At the HSE06 on r2SCAN geometries level, a Zn atom (bonded to 4 O; 3.74 Å from the defect) at an O vacancy with one H 3.0 Å away (charge -1; as H on metal; the missing O was bonded to 1 In and 3 Zn; the metals nearest to the vacant site are Zn at 1.4 Å, Zn at 1.5 Å, In at 2.1 Å, Zn at 2.5 Å and Zn at 3.2 Å) in amorphous In-Zn mixed oxide with a molar In-to-Zn ratio of 1:3 (remark: such values missed their lab check; a learned potential made the glass; it may ionize in a larger cell; metals trap two of the electrons, and in HSE06 such forms are almost never as stable as charge +1) shows a ⁶⁷Zn quadrupole coupling constant (C_Q) of -20.1 MHz. According to PBE0-D3(BJ) on r2SCAN+rVV10 geometries, the reaction Si-O + H2 → Si-H + H-O of one molecule with one Si-O bond in amorphous La2Si2O7 (at one 1.61 Å bond picked as typical, with the attacked Si bonded to 4 O, and the leaving O to 1 Si and 2 La at angles of 95° and 139° to the bond) (remark: barely checked against measurements; a learned potential made the glass; other bonds change too; probably about 0.2 eV too low, to judge by coupled cluster on molecules; the search is unsure in glasses with a metal; includes the molecule's move from another atom, where it may react more easily; the attacked bond doesn't fully break) has an activation energy relative to the molecule's lowest-energy state next to the bond of 2.22 eV. According to r2SCAN+rVV10//rev-vdW-DF2, SiH2Cl2(ads) → SiH2Cl(ads) + Cl(ads) on TaSi2(10-12) (Si termination, Ta precoverage 17.7 nm⁻²) (slab cell with a surface area of 1.53 nm²) (remark: the same calculation in rev-vdW-DF2 missed its lab check on clean surfaces' barriers; the layer has a lower arrangement that the search missed; the surface itself rearranges; further bonds break past the saddle) has an E_TS relative to the gas-phase reactant of -3.87 eV. According to r2SCAN molecular dynamics, one impact of a neutral 25 eV Ar atom on (2×1)-reconstructed germanium (100) surface with one chlorine atom bonded to each dimer atom (normal incidence at 0 K, aimed 0.1 Å off the highest Ge, the path missing an Cl 2.0 Å above the top by 0.70 Å and a top-level Ge by 0.10 Å) (remark: not checked against measurements; not converged with the k-mesh; one trajectory, not a mean) has a number of the slab's original bonds that stay broken between surviving atoms after relaxing of 7 and a number of bonds newly made in the slab between the atoms left, after relaxation of 5. According to r2SCAN on HSE06 geometries, P at the Si position (P_Si) in zircon-type ZrSiO4 (charge -2, spin 1/2, about C1 symmetry, nucleus: O with 1 Si at 1.67 Å and 2 Zr at 2.12 to 2.14 Å, 2.72 Å from the atom with the most spin) (remark: this charge is never the stable one) has an eQV_zz/h at the ¹⁷O nucleus of -2.23 MHz and a Voronoi spin population of the atom of 0.011 electrons. According to r2SCAN ΔSCF on r2SCAN+rVV10 geometries, a surface O atom (bonded to 3 La, and to Mo of the adsorbate; 0.3 Å below the adsorbate-free surface's top heavy atom) beside intact adsorbed MoF6 on La2O3(0001) (hexagonal, hydroxylated, 10.0 OH/nm²) (surface coverage 0.83 nm⁻²) (remark: its lab check passed, but had no case like this; one of several forms of this termination; the surface is metastable, as it has a lower form; the substrate's O line converged slowly; a bond of the surface opens) has an O 1s initial-state shift vs. the substrate line of 2.91 eV. At the r2SCAN+rVV10 level, a loss peak (mostly the bend of OH bonded to Hf and Si) in the infrared difference spectrum (after less before, reacting groups only, field normal to the surface, 20 cm-1 line width) of the step O-HfCl3* + HCOOH → O-HfCl2(O2CH)* + HCl (earlier: HfCl4 binds at O-H and loses Cl as HCl) on α-cristobalite SiO2(101) with 4.9 single silanols per nm² (1.6 nm² cell) (remark: such values missed their lab check in r2SCAN+rVV10; the product may have lower forms) shows a harmonic frequency of 1138 cm-1. According to harmonic transition-state theory on optB88-vdW//rev-vdW-DF2, O2(ads) → 2 O(ads) on Rh(111) covered with 3.0 PF3 nm⁻² (slab cell with a surface area of 1.01 nm²) (remark: the same calculation in rev-vdW-DF2 missed its lab check on clean surfaces' barriers) has a log10 of the forward rate constant in s⁻¹ at 200 °C of 12.4, a log10 of the forward rate constant in s⁻¹ at 300 °C of 12.5, a log10 of the forward rate constant in s⁻¹ at 400 °C of 12.6 and a log10(k_rev/s⁻¹) at 300 °C, per site at unit coverages of -10.0.